Simulation summary

delafossite CuGaO2 (R-3m), carriers: electrons by full matrix elements in PBEsol, on HSE06's bands → mobility of electrons from a full-matrix-element calculation 250 cm²/(V s)
monoclinic La2Ti3O9 (P2_1/m) by r2SCANh, of the electrons alone, at long wavelengths → double refraction 0.107, index of refraction 2.300